{"compound": "a-InGaZnO (In:Ga:Zn = 1:1:4)", "system": "Zn atom (bonded to 3 O and 1 H; to 4 O without the defect; 1.81 Å from the defect) (the higher in shift of 2 such) at an O vacancy holding one H (charge +1; as H on metal; the missing O was bonded to 1 In and 3 Zn; nearest metals Zn at 1.8 Å, Zn at 1.8 Å, Zn at 2.0 Å, In at 2.4 Å and Ga at 3.6 Å)", "method": "r2SCAN", "remark": "not checked against measurements; a learned potential made the glass; without the cell's charged background, about 0.2 eV higher per unit of positive charge; with the core hole its sign may differ", "initial-state Zn 1s binding-energy shift (relative to its element's mean in the defect-free film) [eV]": 1.04, "initial-state Zn 1s binding-energy shift (relative to the same atom without the defect) [eV]": 0.86}